Computed values

[r²SCAN] SrHgPb (P63mc, no. 186): ε″ (interband, 3 eV) = 11, ε″ (interband, 5 eV) = 4.6
[r²SCAN] HfRu4Al3 (Pmmm): ε″ (interband, 3 eV) = 14, ε″ (interband, 5 eV) = 10